Simulation summary

| crystal | space group | method | nearest neighbours (Y–S) [Å] | nearest neighbours (Y–As) [Å] | nearest neighbours (Y–Te) [Å] |
|---|---|---|---|---|---|
| monoclinic Y₄AsTe₂S | P2/m | r²SCAN+rVV10 | 2.78 | 2.82 | 3.10 |